Computed values

We ran r2SCAN+rVV10 on initially bare Au(111), after adsorbing 27.5 O per nm² (0.87 nm² cell) (remark: a rebuilt layer, which a real surface needn't reach) and found that its mean Bader charge (added O bonded to 3 Au, with at least one of those over 0.6 Å above it) is -0.82 e and its mean O-Au bond length (added O bonded to 3 Au, with at least one of those over 0.6 Å above it) is 2.043 Å.

When initially bare GaN(10-10), after adsorbing 2.0 H per nm² (0.99 nm² cell) is calculated with r2SCAN+rVV10, the mean Bader charge (added H bonded to 1 N) is 0.36 e and the mean H-N bond length (added H bonded to 1 N) is 1.020 Å.

We ran r2SCAN+rVV10 on initially bare MgO(100) in which 2.8 O per nm² have been substituted by S (in-plane supercell area: 1.41 nm2) and found that its mean Bader charge (added S bonded to 4 Mg) is -1.66 e and its mean S-Mg bond length (added S bonded to 4 Mg) is 2.426 Å.

When initially pristine α-MoO3(010) with HCl adsorbed at 0.8 nm⁻² (in-plane supercell area: 1.29 nm2) is calculated with r2SCAN+rVV10 (remark: the slab may be too thin), the mean Bader charge (added H bonded to 1 Cl) is 0.32 e and the mean H-Cl bond length (added H bonded to 1 Cl) is 1.283 Å.